Simulation summary

When MgEu$_{9}$B$_{20}$O$_{41}$S$_{2}$ (P6$_{3}$/m) is calculated with PBE, the cell length a is 8.347 Å and the unit-cell parameter c is 25.256 Å.
When BaGd2CuO5 (Pnma) is calculated with r²SCAN0, the calculated smallest direct band-gap energy E$_{g}$,dir is 5.21 eV.